Relaxed structures from a DFT study of a free-standing (001) film of 6 cation layers cut from monoclinic (P21/c) HfO2; 2×1 cell, bare, doped with 1 Ba for Hf and 1 O vacancy per 53 Å² cell

They can include metastable forms, forms that only their symmetry keeps from distorting, and reference structures, such as a clean host or a free molecule. Many lattices were held, and may come from another functional. Learned potentials proposed many of the starting structures, and made any amorphous part.

A film (1 Ba, 23 Hf and 47 O atoms), relaxed in r2SCAN+rVV10:
71
Lattice="10.1736 0 0 0 5.1829 0 0 0 29.2" pbc="T T F"
O 4.03 1.533 6.996
O 9.123 1.53 6.98
O 1.252 4.185 7.34
O 6.327 4.191 7.336
Hf 2.811 0.254 7.907
Hf 7.897 0.255 7.891
Hf 0.077 2.779 8.141
Hf 5.161 2.785 8.148
O 6.67 1.569 8.638
O 1.581 1.562 8.652
O 8.671 3.886 9.038
O 3.582 3.888 9.064
O 9.039 1.221 9.538
O 3.949 1.223 9.562
O 0.802 3.518 10.079
O 5.892 3.526 10.074
Hf 7.568 2.386 10.445
Hf 2.478 2.383 10.466
Hf 9.812 4.977 10.839
Hf 4.714 4.966 10.852
O 1.285 0.939 11.221
O 6.36 0.945 11.21
O 3.135 3.883 11.806
O 8.231 3.89 11.771
O 3.605 1.362 12.13
O 8.695 1.366 12.086
O 0.366 4.314 12.742
O 5.458 4.285 12.737
Hf 7.153 0.24 13.04
Hf 2.067 0.243 13.081
Hf 4.257 2.831 13.496
Hf 9.373 2.82 13.46
O 0.896 1.728 13.793
O 5.942 1.699 13.801
O 7.801 3.931 14.412
O 2.701 3.935 14.471
O 3.193 1.264 14.743
O 8.285 1.273 14.65
O 5.02 3.522 15.376
O 10.101 3.47 15.353
Hf 6.718 2.4 15.623
Hf 1.639 2.383 15.698
Hf 8.959 5.002 16.045
Hf 3.821 4.967 16.149
O 0.506 0.866 16.369
O 5.483 0.949 16.428
O 7.346 3.919 17.003
O 2.275 3.852 17.111
O 7.836 1.396 17.202
O 2.777 1.344 17.385
O 9.705 4.306 17.887
O 4.58 4.269 18.085
Hf 6.269 0.302 18.248
Hf 1.259 0.144 18.315
Hf 8.423 2.914 18.569
O 10.075 1.66 18.873
Hf 3.394 2.76 18.871
O 5.046 1.584 19.179
O 6.931 4.039 19.599
O 1.833 3.862 19.739
O 7.537 1.39 19.765
O 2.183 1.282 19.938
O 9.29 3.693 20.414
Hf 0.513 2.313 20.599
Hf 6.126 2.536 20.932
O 4.176 3.058 20.988
Hf 8.006 5.114 21.269
Ba 3.689 0.187 21.642
O 9.707 1.009 21.746
O 6.187 0.822 21.895
O 7.196 3.574 22.22

A film (1 Ba, 23 Hf and 47 O atoms), relaxed in r2SCAN+rVV10:
71
Lattice="10.1736 0 0 0 5.1829 0 0 0 29.4" pbc="T T F"
O 3.895 1.402 6.993
O 8.966 1.412 7.015
O 6.233 4.046 7.291
O 1.13 4.058 7.279
Hf 2.661 0.138 7.897
Hf 7.743 0.138 7.919
Hf 5.041 2.675 8.119
Hf 10.123 2.689 8.123
O 1.407 1.426 8.669
O 6.485 1.408 8.704
O 3.474 3.775 9.01
O 8.56 3.789 9.047
O 3.786 1.116 9.564
O 8.867 1.131 9.595
O 0.73 3.504 9.989
O 5.811 3.487 10.002
Hf 2.329 2.286 10.453
Hf 7.405 2.276 10.495
Hf 4.603 4.865 10.83
Hf 9.675 4.855 10.832
O 1.059 0.944 11.296
O 6.166 0.922 11.332
O 3.036 3.793 11.736
O 8.118 3.786 11.784
O 3.444 1.249 12.119
O 8.521 1.24 12.183
O 0.326 4.049 12.628
O 5.411 4.06 12.647
Hf 1.911 0.139 13.062
Hf 7.006 0.108 13.128
Hf 4.149 2.708 13.47
Hf 9.248 2.721 13.49
O 0.578 1.391 14.01
O 5.703 1.411 13.998
O 2.667 3.875 14.346
O 7.703 3.752 14.436
O 2.991 1.227 14.683
O 8.099 1.124 14.811
O 10.135 3.61 15.249
O 5.04 3.541 15.265
Hf 6.608 2.288 15.718
Hf 1.355 2.168 15.784
Hf 3.731 4.905 15.972
Hf 8.868 4.848 16.235
O 5.134 1.207 16.742
O 10.047 1.276 16.886
O 2.503 3.482 16.861
O 7.252 3.764 17.036
O 2.547 0.987 17.163
O 7.576 1.115 17.462
O 9.75 3.882 17.86
O 4.599 4.204 17.939
Hf 3.858 2.305 18.01
Hf 8.832 2.289 18.547
Hf 6.306 5.1 18.615
Ba 1.627 4.685 18.999
O 5.269 1.639 19.357
O 7.694 3.834 19.57
O 10.131 1.273 19.77
O 2.784 2.15 19.776
O 7.589 1.262 20.207
O 5.26 4.446 20.492
Hf 4.096 0.885 20.986
O 0.2 3.804 21.017
Hf 6.489 2.881 21.07
Hf 8.8 5.047 21.224
Hf 0.906 1.968 21.379
O 2.344 0.612 21.815
O 5.143 1.928 22.171
O 7.6 3.917 22.266
O 9.663 1.173 22.407

A film (1 Ba, 23 Hf and 47 O atoms), relaxed in r2SCAN+rVV10:
71
Lattice="10.1736 0 0 0 5.1829 0 0 0 29.7" pbc="T T F"
O 3.875 1.623 7.022
O 8.945 1.628 7.04
O 1.109 4.277 7.314
O 6.211 4.263 7.312
Hf 2.64 0.358 7.926
Hf 7.722 0.354 7.944
Hf 5.02 2.896 8.146
Hf 10.102 2.903 8.152
O 1.389 1.645 8.698
O 6.461 1.624 8.732
O 3.454 3.997 9.042
O 8.537 4.003 9.069
O 3.765 1.339 9.596
O 8.847 1.344 9.616
O 0.7 3.704 10.028
O 5.797 3.719 10.023
Hf 2.309 2.503 10.491
Hf 7.384 2.494 10.512
Hf 4.577 5.084 10.854
Hf 9.657 5.074 10.862
O 1.064 1.132 11.313
O 6.12 1.167 11.372
O 3.017 4.019 11.765
O 8.091 4 11.804
O 3.427 1.476 12.166
O 8.495 1.451 12.186
O 0.292 4.284 12.669
O 5.393 4.27 12.669
Hf 1.9 0.339 13.097
Hf 6.975 0.334 13.144
Hf 4.165 2.917 13.512
Hf 9.194 2.938 13.507
O 0.593 1.653 13.976
O 5.662 1.596 14.095
O 2.643 4.014 14.38
O 7.665 4.025 14.45
O 2.996 1.401 14.735
O 8.081 1.387 14.788
O 5.047 3.819 15.335
O 10.063 3.777 15.258
Hf 1.459 2.528 15.682
Hf 6.528 2.433 15.845
Hf 3.752 5.15 16.115
Hf 8.815 5.103 16.13
O 0.048 1.406 16.795
O 2.079 4.126 16.823
O 5.008 1.552 16.95
O 7.573 3.73 17.037
O 2.488 1.464 17.255
O 7.687 1.253 17.357
O 4.265 4.334 17.949
O 9.82 4.285 17.989
Hf 8.994 2.505 18.304
Hf 1.362 0.137 18.393
Hf 3.735 2.523 18.51
Ba 6.355 5.014 18.93
O 0.166 1.506 19.473
O 2.152 3.734 19.607
O 2.765 1.069 19.765
O 5.287 2.387 19.786
O 7.981 3.158 19.97
Hf 1.365 2.235 21.119
O 7.574 0.624 21.253
Hf 3.066 4.844 21.339
Hf 6.022 1.815 21.548
Hf 8.353 4.014 21.69
O 4.815 0.34 21.92
O 3.038 2.989 21.945
O 10.135 3.315 21.969
O 1.54 0.548 22.114
O 6.929 3.145 22.678

A film (1 Ba, 23 Hf and 47 O atoms), relaxed in r2SCAN+rVV10:
71
Lattice="10.1736 0 0 0 5.1829 0 0 0 29.6" pbc="T T F"
O 4.044 1.541 6.993
O 9.124 1.545 6.992
O 1.268 4.195 7.303
O 6.354 4.196 7.322
Hf 2.815 0.267 7.896
Hf 7.901 0.273 7.903
Hf 0.092 2.807 8.128
Hf 5.176 2.802 8.138
O 1.576 1.568 8.65
O 6.663 1.569 8.664
O 3.603 3.906 9.037
O 8.69 3.911 9.046
O 3.949 1.242 9.561
O 9.036 1.251 9.562
O 0.843 3.58 10.025
O 5.918 3.565 10.056
Hf 2.48 2.404 10.455
Hf 7.568 2.402 10.468
Hf 4.734 4.99 10.844
Hf 9.817 4.983 10.831
O 1.253 1.004 11.243
O 6.358 0.987 11.251
O 3.162 3.905 11.773
O 8.241 3.906 11.789
O 3.599 1.378 12.126
O 8.693 1.371 12.137
O 0.425 4.244 12.663
O 5.49 4.282 12.721
Hf 2.061 0.257 13.068
Hf 7.16 0.257 13.082
Hf 9.392 2.844 13.481
Hf 4.264 2.854 13.48
O 5.931 1.691 13.841
O 0.833 1.646 13.877
O 2.736 3.964 14.423
O 7.832 3.941 14.457
O 3.18 1.303 14.722
O 8.263 1.291 14.753
O 0.055 3.645 15.257
O 5.062 3.567 15.346
Hf 6.709 2.419 15.648
Hf 1.622 2.371 15.74
Hf 3.821 5.015 16.094
Hf 9.009 4.98 16.114
O 5.563 0.978 16.494
O 0.321 1.088 16.546
O 2.407 3.821 17.033
O 7.284 3.869 17.102
O 2.931 1.36 17.321
O 7.907 1.297 17.48
O 9.669 3.94 17.804
O 4.63 4.337 18.008
Hf 6.25 0.279 18.327
Hf 3.502 2.805 18.597
Hf 8.339 2.882 18.681
Ba 1.157 0.164 18.836
O 5.09 1.685 19.238
O 1.782 2.879 19.634
O 7.001 4.016 19.676
O 7.457 1.327 20.148
O 9.484 3.522 20.51
O 4.289 3.706 20.682
Hf 5.893 2.473 21.08
O 2.274 0.887 21.188
Hf 8.237 4.908 21.259
Hf 0.968 2.451 21.419
O 9.73 0.981 21.771
Hf 3.514 4.908 22.004
O 5.031 1.088 22.203
O 6.999 3.709 22.249
O 2.072 3.58 22.608

A film (1 Ba, 23 Hf and 47 O atoms), relaxed in r2SCAN+rVV10:
71
Lattice="10.1736 0 0 0 5.1829 0 0 0 30" pbc="T T F"
O 3.755 1.238 7.016
O 8.835 1.244 7.041
O 0.95 3.905 7.388
O 6.06 3.892 7.376
Hf 7.616 5.145 7.948
Hf 2.529 5.15 7.931
Hf 4.884 2.487 8.177
Hf 9.962 2.495 8.196
O 1.304 1.285 8.677
O 6.385 1.268 8.693
O 3.302 3.593 9.076
O 8.383 3.597 9.11
O 3.672 0.928 9.572
O 8.753 0.929 9.607
O 0.513 3.225 10.136
O 5.61 3.23 10.109
Hf 2.201 2.095 10.483
Hf 7.283 2.094 10.51
Hf 4.444 4.683 10.874
Hf 9.515 4.678 10.902
O 0.998 0.642 11.241
O 6.087 0.652 11.265
O 2.859 3.6 11.81
O 7.938 3.594 11.851
O 3.331 1.074 12.114
O 8.409 1.084 12.175
O 0.062 4.03 12.819
O 5.183 3.996 12.764
Hf 1.78 5.134 13.072
Hf 6.878 5.125 13.118
Hf 4.014 2.515 13.493
Hf 9.062 2.54 13.564
O 0.597 1.454 13.815
O 5.687 1.397 13.854
O 2.425 3.618 14.443
O 7.5 3.645 14.523
O 2.908 0.941 14.67
O 8.012 0.978 14.766
O 4.741 3.185 15.37
O 9.801 3.196 15.519
Hf 1.376 2.093 15.664
Hf 6.441 2.094 15.746
Hf 3.532 4.649 16.066
Hf 8.611 4.732 16.216
O 5.158 0.616 16.435
O 0.168 0.669 16.418
O 1.983 3.561 17.063
O 7.06 3.562 17.15
O 2.621 1.029 17.229
O 7.403 0.959 17.281
O 4.338 3.833 17.976
Hf 5.923 5.008 18.181
Hf 1.059 5.12 18.228
O 9.341 4.552 18.283
Hf 3.009 2.458 18.769
Ba 8.788 2.21 18.892
O 1.096 1.693 19.142
O 4.781 1.299 19.157
O 2.133 4.162 19.656
O 6.503 4.887 20.336
O 3.256 2.318 20.895
Hf 4.825 1.159 21.184
O 8.705 2.623 21.415
O 0.621 0.043 21.567
Hf 2.159 3.899 21.667
Hf 7.294 3.899 21.886
O 3.795 4.948 22.131
O 5.956 2.463 22.171
Hf 9.805 1.347 22.49
O 1.064 2.661 22.875
O 8.237 0.068 22.984

A film (1 Ba, 23 Hf and 47 O atoms), relaxed in r2SCAN+rVV10:
71
Lattice="10.1736 0 0 0 5.1829 0 0 0 29.4" pbc="T T F"
O 3.953 1.491 6.996
O 9.043 1.493 7.001
O 6.254 4.148 7.347
O 1.16 4.152 7.365
Hf 2.733 0.217 7.911
Hf 7.821 0.213 7.908
Hf 5.084 2.741 8.153
Hf 10.166 2.74 8.164
O 1.507 1.532 8.657
O 6.593 1.526 8.651
O 3.502 3.847 9.065
O 8.588 3.844 9.065
O 3.875 1.183 9.556
O 8.96 1.176 9.56
O 0.713 3.468 10.113
O 5.812 3.48 10.079
Hf 2.402 2.343 10.467
Hf 7.489 2.346 10.464
Hf 4.641 4.928 10.852
Hf 9.724 4.934 10.866
O 1.208 0.887 11.219
O 6.289 0.9 11.22
O 3.056 3.845 11.805
O 8.147 3.848 11.801
O 3.531 1.317 12.11
O 8.617 1.338 12.111
O 5.389 4.237 12.726
O 0.26 4.3 12.798
Hf 1.981 0.208 13.069
Hf 7.083 0.193 13.062
Hf 4.2 2.778 13.477
Hf 9.276 2.78 13.509
O 5.873 1.641 13.81
O 0.822 1.724 13.783
O 2.61 3.881 14.452
O 7.712 3.89 14.459
O 3.108 1.209 14.699
O 8.228 1.226 14.672
O 4.944 3.47 15.325
O 9.992 3.393 15.485
Hf 1.572 2.341 15.674
Hf 6.644 2.356 15.66
Hf 3.711 4.892 16.082
Hf 8.838 4.976 16.132
O 0.463 0.829 16.358
O 5.328 0.903 16.416
O 7.613 1.207 17.13
O 2.183 3.771 17.111
O 7.25 3.819 17.069
O 2.813 1.242 17.362
O 4.561 4.072 17.903
Hf 6.153 0.113 18.095
O 9.512 4.791 18.131
Hf 1.218 0.127 18.259
Hf 3.342 2.697 18.825
Ba 8.782 2.493 18.868
O 5.093 1.544 19.131
O 1.062 1.944 19.162
O 2.276 4.25 19.747
O 7.291 0.583 20.054
O 4.669 3.632 20.545
O 9.916 3.998 20.69
O 2.881 1.602 20.76
Hf 5.857 2.08 20.975
Hf 1.123 2.607 21.202
Hf 3.456 4.954 21.401
Hf 8.503 4.993 21.437
O 7.369 3.282 21.564
O 9.83 1.335 21.809
O 5.094 0.784 22.184
O 2.172 3.858 22.404

A film (1 Ba, 23 Hf and 47 O atoms), relaxed in r2SCAN+rVV10:
71
Lattice="10.1736 0 0 0 5.1829 0 0 0 29.4" pbc="T T F"
O 3.814 1.509 7.043
O 8.938 1.463 7.012
O 6.111 4.16 7.339
O 1.066 4.133 7.413
Hf 7.689 0.205 7.909
Hf 2.611 0.221 7.964
Hf 10.057 2.714 8.183
Hf 4.949 2.766 8.178
O 6.464 1.542 8.644
O 1.38 1.507 8.717
O 8.484 3.84 9.028
O 3.375 3.869 9.145
O 3.763 1.213 9.621
O 8.824 1.176 9.575
O 5.718 3.544 10.055
O 0.568 3.387 10.174
Hf 7.337 2.356 10.43
Hf 2.291 2.316 10.582
Hf 9.685 4.951 10.846
Hf 4.453 4.912 10.894
O 1.202 0.777 11.233
O 6.122 0.945 11.242
O 8.066 3.835 11.747
O 2.975 3.792 11.899
O 8.49 1.301 12.123
O 3.459 1.264 12.249
O 5.384 4.137 12.666
O 0.138 4.386 12.786
Hf 6.922 0.149 12.978
Hf 1.83 0.234 13.304
Hf 9.215 2.782 13.305
O 0.815 1.966 13.541
Hf 4.146 2.761 13.589
O 6.076 1.69 13.951
O 2.88 4.054 14.524
O 7.984 4.208 14.475
O 3.299 1.341 14.876
O 8.586 1.761 15.046
O 5.221 3.718 15.303
O 0.575 5.124 15.375
Hf 6.736 2.526 15.777
Ba 1.244 2.55 15.995
Hf 8.953 5.178 16.068
Hf 3.954 5.073 16.159
O 5.674 1.061 16.635
O 7.647 3.859 17.106
O 2.656 4.016 17.373
O 8.108 1.314 17.543
O 2.917 1.283 17.714
O 10.033 4.299 17.831
O 5.047 4.115 17.953
Hf 6.514 0.228 18.438
Hf 1.54 0.078 18.657
Hf 8.822 2.883 18.737
Hf 3.773 2.828 18.788
O 0.317 1.692 19.045
O 5.294 1.553 19.327
O 7.359 3.971 19.684
O 2.267 3.788 19.854
O 7.649 1.297 20.251
O 2.455 1.093 20.432
O 9.767 3.706 20.508
O 4.654 3.644 20.638
Hf 6.086 2.345 21.181
Hf 1.008 2.395 21.155
Hf 8.447 4.919 21.335
Hf 3.397 4.852 21.527
O 9.942 1.031 21.919
O 4.909 0.987 22.065
O 7.251 3.633 22.265
O 2.129 3.57 22.388

A film (1 Ba, 23 Hf and 47 O atoms), relaxed in r2SCAN+rVV10:
71
Lattice="10.1736 0 0 0 5.1829 0 0 0 29.3" pbc="T T F"
O 3.944 1.485 6.995
O 9.046 1.461 7.019
O 6.245 4.134 7.333
O 1.146 4.149 7.407
Hf 2.727 0.215 7.926
Hf 7.815 0.183 7.914
Hf 5.072 2.734 8.148
Hf 10.16 2.715 8.185
O 6.584 1.513 8.641
O 1.522 1.541 8.663
O 3.491 3.842 9.089
O 8.577 3.812 9.054
O 8.95 1.141 9.587
O 3.885 1.184 9.559
O 5.818 3.497 10.051
O 0.671 3.389 10.175
Hf 7.457 2.331 10.433
Hf 2.419 2.334 10.505
Hf 4.605 4.911 10.853
Hf 9.775 4.927 10.896
O 1.293 0.793 11.17
O 6.254 0.909 11.231
O 3.071 3.841 11.838
O 8.153 3.807 11.783
O 3.572 1.336 12.137
O 8.565 1.274 12.13
O 5.449 4.186 12.682
O 0.266 4.343 12.872
Hf 7.003 0.171 13.046
Hf 2.02 0.288 13.151
Hf 9.241 2.756 13.337
O 0.78 1.808 13.556
Hf 4.177 2.809 13.584
O 6.056 1.71 13.905
O 2.812 4.075 14.472
O 8.061 4.172 14.529
O 3.262 1.334 14.737
O 8.495 1.661 15.018
O 5.153 3.693 15.304
Hf 6.678 2.49 15.79
Ba 1.145 2.658 15.917
O 0.586 0.259 16.227
Hf 3.857 5.088 16.152
Hf 8.831 5.167 16.267
O 5.576 1.03 16.581
O 7.449 3.839 17.15
O 2.575 3.977 17.311
O 2.834 1.305 17.579
O 7.912 1.293 17.551
O 4.858 4.144 17.966
O 9.787 4.13 17.956
Hf 1.321 0.118 18.401
Hf 6.301 0.206 18.471
Hf 3.542 2.82 18.795
Hf 8.586 2.799 18.857
O 0.106 1.63 19.061
O 5.167 1.63 19.281
O 7.145 3.994 19.741
O 2.011 3.9 19.752
O 2.389 1.242 20.259
O 7.487 1.323 20.298
O 9.506 3.604 20.604
O 4.438 3.677 20.613
Hf 0.865 2.396 21.101
Hf 5.893 2.405 21.181
Hf 3.177 4.929 21.418
Hf 8.282 4.928 21.382
O 9.863 0.98 21.898
O 4.704 1.028 22.006
O 1.965 3.612 22.301
O 7.046 3.671 22.305

A film (1 Ba, 23 Hf and 47 O atoms), relaxed in r2SCAN+rVV10:
71
Lattice="10.1736 0 0 0 5.1829 0 0 0 29.5" pbc="T T F"
O 3.878 1.426 7.048
O 8.947 1.44 7.019
O 1.114 4.083 7.331
O 6.199 4.075 7.327
Hf 2.645 0.158 7.948
Hf 7.728 0.165 7.93
Hf 5.02 2.703 8.168
Hf 10.1 2.701 8.153
O 6.477 1.441 8.719
O 1.396 1.454 8.698
O 3.449 3.8 9.079
O 8.531 3.806 9.067
O 3.765 1.14 9.63
O 8.864 1.146 9.578
O 0.688 3.491 10.042
O 5.793 3.51 10.045
Hf 2.297 2.302 10.503
Hf 7.407 2.298 10.5
Hf 4.574 4.871 10.879
Hf 9.649 4.887 10.858
O 1.078 0.911 11.302
O 6.134 0.957 11.341
O 3.004 3.791 11.813
O 8.089 3.81 11.813
O 8.541 1.258 12.12
O 3.404 1.257 12.226
O 0.293 4.109 12.678
O 5.368 4.088 12.688
Hf 1.869 0.138 13.116
Hf 6.996 0.161 13.112
Hf 4.123 2.737 13.512
Hf 9.19 2.751 13.535
O 5.616 1.414 14.022
O 0.678 1.486 13.979
O 7.573 3.831 14.438
O 2.644 3.913 14.492
O 8.015 1.32 14.604
O 3.111 1.274 14.973
O 10.045 3.443 15.277
O 5.004 3.574 15.298
Hf 6.579 2.369 15.619
Hf 1.491 2.471 15.683
Hf 3.866 4.95 16.186
Ba 8.78 5.126 16.515
O 5.727 0.802 16.78
O 0.916 1.035 16.927
O 2.546 3.626 17.149
O 7.781 2.497 17.349
O 4.963 3.821 17.883
O 3.306 0.88 18.001
O 0.116 3.804 18.18
Hf 1.316 0.137 18.645
Hf 5.857 0.18 18.74
Hf 3.559 2.738 18.794
Hf 8.798 2.847 19.027
O 7.633 4.631 19.262
O 9.887 1.153 19.458
O 5.166 1.808 19.702
O 2.368 3.997 19.906
O 2.339 1.461 20.392
O 4.933 4.307 20.484
O 7.619 1.908 20.598
O 9.834 3.829 20.763
Hf 8.737 0.286 21.205
Hf 3.508 0.17 21.445
Hf 6.034 2.825 21.392
Hf 1.186 2.823 21.465
O 7.274 4.322 22.044
O 10.157 1.371 22.178
O 4.704 1.579 22.286
O 2.394 4.083 22.481
